Simulation summary

GaAs(110), with one OH on each top Ga and one H on each top As, surface As atom (bonded to H and 3 Ga; 1.6 Å below the surface's top heavy atom; one of 6 alike) | HSE06 ΔSCF on r²SCAN+rVV10 geometries (remark: its lab check passed, but had no case like this; the surface is metastable, as it has a lower form; its calibration, in a metal, may not carry over) | As 3d5/2 BE (vs. E_vac, one-point calibration to experiment): 46.42 eV